First-principles data

With r²SCAN+U+rVV10, we obtain for MnRaCl5 (space group Cc, #9) a Mn 3d PDOS per atom integrated over occupied states of 5.1, a band center ε_3d − E_VBM of occupied Mn states of -3.38 eV, a Cl 3p PDOS per atom integrated over occupied states of 5.6 and a band center ε_3p − E_VBM of occupied Cl states of -1.71 eV.

Calculations on GaPdAc (space group P-6m2, #187) with r²SCAN yield a CIELAB lightness of 84, a color coordinate a* of -4, a b* coordinate in CIELAB colour space of 24 and a colour coordinate C* (CIELAB) of 24.